NbHf2Se2Te4 (P3m1), neutral v_Se defect (site 1 of 2), periodic cell with 36 atoms | r2SCAN+D3(BJ)+SOC | electronic density of states near the Fermi level (within about 0.4 eV) 0.439 states/eV per atom
BiFe2CaO6 (R3) | N12 | electronic density of states near the Fermi level (within about 0.4 eV) 0.600 states/eV per atom | spin polarization near the Fermi level -54.82 % | largest local spin magnetic moment μ_spin 2.621 μ_B
InGa4N5 (Cm), neutral Ga vacancy (site 3 of 4), 30-atom cell, from the pure elements | r2SCAN+D3(BJ) | defect formation enthalpy ΔH_f 7.55 eV
Al3Zr12Hf (P4/mmm), neutral v_Al defect (site 2 of 2), pure-element reservoirs, 32-atom supercell | DFT-PBEsol | defect formation enthalpy ΔH_f 3.45 eV